Calculations on P substituting for S (site 2 of 4) in a sheet of Hf4ZrS8Te2 (1 in 24) with HSE06 (remark: doubtful) yield a substitution energy of 2.15 eV. Calculations on Ba2N2F (#15) with PBEsol yield a formation energy of -1.58 eV per atom. Calculations on GaIn4As4Sb(100) (#119) (8.6 Å thin film) with sX-LDA yield a computed smallest direct gap of 0.896 eV. With MACE-MPA-0 (machine-learned potential), we obtain for SnCo4Sc5 (#123) a formation energy of -0.40 eV per atom.